Computed values

DFT-PBEsol predicts that BeLi2Si in R-3m has a total magnetic moment per atom of 0.00 μB/atom.

r2SCAN+rVV10 predicts that MgCa2SrSi2 in Pmc21 has a total magnetic moment per atom of 0.00 μB/atom.

DFT (r2SCAN) gives OsLa2N4 in I4/mmm a total magnetic moment per atom of 0.00 μB/atom.

hybrid DFT (HSE06) predicts that double perovskite MgPb2TeO6 in Fm-3m has a total magnetic moment per atom of 0.00 μB/atom.

r2SCAN+rVV10 predicts that PtIrLi2 in Pmm2 has a total magnetic moment per atom of 0.00 μB/atom.

DFT (r2SCAN) predicts that YTe2 in P4/nmm has a total magnetic moment per atom of 0.00 μB/atom.

DFT (r2SCAN) gives AuMg6Sb2 in P63/mcm a total magnetic moment per atom of 0.00 μB/atom.

DFT (r2SCAN) predicts that Ti15Nd14O39S12 in Pmm2 (remark: 4f moments left out) has a total magnetic moment per atom of 0.00 μB/atom.

hybrid DFT (HSE06) predicts that GaSnSbO6 in P312 has a total magnetic moment per atom of 0.00 μB/atom.

DFT (r2SCAN) predicts that Mg2LaLi in Cmcm has a total magnetic moment per atom of 0.00 μB/atom.

DFT (r2SCAN) gives CuPd6Y2Lu7 in P4/mmm a total magnetic moment per atom of 0.00 μB/atom.

r2SCAN+rVV10 predicts that Au2ZnBr4 in Ima2 has a total magnetic moment per atom of 0.00 μB/atom.